DFT results

compound; case; theory; result
CoCp2 adsorbed on Si(111), with one CH3 on each top Si atom; coverage 0.87 per nm², intact; r2SCAN+rVV10; "shortest nonbonded H···H distance between adsorbate and surface 2.32 Å; maximum change in Co–C bond length upon adsorption 0.020 Å; largest Δr(C–C) upon adsorption -0.010 Å"
H₂ on H-terminated 4H-SiC(0001), all top-layer Si dangling bonds capped by H; coverage 1.02 per nm², intact; r2SCAN+rVV10; "shortest nonbonded H···H distance between adsorbate and surface 2.85 Å; largest Δr(H–H) upon adsorption 0.001 Å"